First-principles data

CaNi5Si2 (space group Immm), (103) surface, ending in Si over 2 Ni; r²SCAN; outer atoms move out from slab middle (Si): -0.02 Å
Sc3ZrCu4 (space group P4/mmm), (110) surface, ending in Sc3ZrCu4 over Sc3ZrCu4; r²SCAN; outer atoms move out from slab middle (Sc): 0.09 Å; outer atoms move out from slab middle (Zr): -0.08 Å; outer atoms move out from slab middle (Cu): -0.26 Å
UPb2TeO8(100) surface (space group No. 14), terminated by a half layer of Pb, with 2 O beneath; r²SCAN; outer atoms move out from slab middle (Pb): -0.38 Å
EuSi2(112) surface (space group No. 141), Si-terminated, with Eu beneath; r²SCAN; outer atoms move out from slab middle (Si): -0.02 Å
PtY2S(001) surface (space group No. 63), PtY2S-terminated, with PtY2S beneath; r²SCAN; outer atoms move out from slab middle (Pt): 0.01 Å; outer atoms move out from slab middle (S): -0.03 Å
InSiS3(2-1-15) surface (space group No. 162), terminated by S (out of In2S6), with 3 S (out of In2S6), Si, In2S3 (out of In2S6), Si, Si, In2S5 (out of In2S6) and Si beneath; r2SCAN+rVV10; outer atoms move out from slab middle (S): 0.70 Å
AuYSi(10-10) surface (space group No. 194), terminated by Au (out of AuSi), with Si (out of AuSi) and 2 Y beneath; r²SCAN; outer atoms move out from slab middle (Au): -0.27 Å
GaZn3GdBaO7(10-10) surface (space group No. 186), terminated by a half layer of O, with BaGdZn beneath; r²SCAN; outer atoms move out from slab middle (O): -0.25 Å
B2 CoTi(111) surface (space group No. 221), terminated by a half layer of Ti, with Co beneath; r²SCAN; outer atoms move out from slab middle (Ti): -0.13 Å
EuMoO4F (space group P21/c), (001) surface, ending in O over F (out of OF), O (out of OF) and Mo; r²SCAN; outer atoms move out from slab middle (O): 0.03 Å
γ-SnCu3(110) surface, SnCu3-terminated, with SnCu3 beneath; r²SCAN; outer atoms move out from slab middle (Cu): -0.22 Å; outer atoms move out from slab middle (Sn): 0.52 Å
AlGaIr2Co2Hf2(001) surface (space group No. 115), terminated by a half layer of HfGa, with CoIr beneath; r²SCAN; outer atoms move out from slab middle (Hf): -0.20 Å; outer atoms move out from slab middle (Ga): -0.19 Å
BeNaAs(0001) surface (space group No. 194), terminated by a half layer of Na, with BeAs beneath; r²SCAN; outer atoms move out from slab middle (Na): -0.39 Å
C12H12F4O8Zn(110) surface (space group No. 2), H-terminated, with H3O3 beneath; r2SCAN+rVV10; outer atoms move out from slab middle (H): -0.03 Å
AgNbO7Se2(100) surface (space group No. 63), Se-terminated, with O beneath; r2SCAN+rVV10; outer atoms move out from slab middle (Se): -0.06 Å
GaMg5La6(010) surface (space group No. 65), Mg-terminated, with Mg and 2 La beneath; r²SCAN; outer atoms move out from slab middle (Mg): 0.29 Å
FeB-type MnB (space group Pnma), (210) surface, ending in B over Mn; r²SCAN; outer atoms move out from slab middle (B): -0.04 Å
YI3(10-17) surface (space group No. 148), I-terminated, with I and Y beneath; r2SCAN+rVV10; outer atoms move out from slab middle (I): -0.06 Å
La10S19(101) surface (space group No. 86), terminated by a half layer of S, with LaS beneath; r²SCAN; outer atoms move out from slab middle (S): -0.04 Å
GaY3C(210) surface (space group No. 221), terminated by a half layer of YGa, with Y2C beneath; r²SCAN; outer atoms move out from slab middle (Y): -0.41 Å; outer atoms move out from slab middle (Ga): -0.67 Å
AgCsO(110) surface (space group No. 139), terminated by 2 Cs, with AgO2 beneath; r2SCAN+rVV10; outer atoms move out from slab middle (Cs): 0.16 Å
Ba3Cr2WO9 (space group P63/mmc), (11-20) surface, ending in 2 O over O; r2SCAN+U; outer atoms move out from slab middle (O): -0.20 Å
Co3AsO8(001) surface (space group No. 12), terminated by a half layer of As, with 3 O beneath; r2SCAN+U; outer atoms move out from slab middle (As): -0.05 Å
W3P(110) surface (space group No. 121), W-terminated, with 2 W beneath; r²SCAN; outer atoms move out from slab middle (W): -0.36 Å
Cu2UO2(PO4)2 (space group C2/m), (100) surface, ending in half a plane of Cu over 2 O; r²SCAN; outer atoms move out from slab middle (Cu): -1.27 Å
AlPd2(100) surface (space group No. 62), Pd-terminated, with Pd and Al beneath; r²SCAN; outer atoms move out from slab middle (Pd): -0.16 Å
As2SO6(001) surface (space group No. 18), terminated by 2 O, with As2S beneath; r2SCAN+rVV10; outer atoms move out from slab middle (O): -0.06 Å
DySBr(013) surface (space group No. 59), Br-terminated, with Dy, Br, 2 S, Dy and Br beneath; r2SCAN+rVV10; outer atoms move out from slab middle (Br): 0.02 Å
SrLaAuTe2S (space group Cmcm), (100) surface, ending in SrLaAuTe2S over SrLaAuTe2S; r2SCAN+rVV10; outer atoms move out from slab middle (Sr): -0.24 Å; outer atoms move out from slab middle (S): 0.03 Å; outer atoms move out from slab middle (La): -0.20 Å; outer atoms move out from slab middle (Te): 0.17 Å; outer atoms move out from slab middle (Au): -0.52 Å
PdCaTeO6(10-10) surface (space group No. 163), terminated by Pd (out of PdTe), with a half layer of O, a half layer of O, Te (out of PdTe) and Ca2O4 beneath; r²SCAN; outer atoms move out from slab middle (Pd): -0.20 Å
In2CaAs2(10-11) surface (space group No. 166), terminated by a half layer of Ca, with As beneath; r2SCAN+rVV10; outer atoms move out from slab middle (Ca): -0.23 Å
BaAl4O7 (space group C2/c), (001) surface, ending in O over O and Al2O; r²SCAN; outer atoms move out from slab middle (O): -0.26 Å